First-principles data

Compound & Symmetry & System & Theory & Remark & Migration energy E_m within the (001) plane excluding ZPE [eV] & Diffusion barrier in the (001) plane with r2SCAN zero-point correction [eV] \\
\hline
Ta2N & P-31m & migration of the F interstitial & RPBE on rescaled r2SCAN geometries & not checked against measurements; reaching this path from the most stable site may cost more & 0.79 & 0.74 \\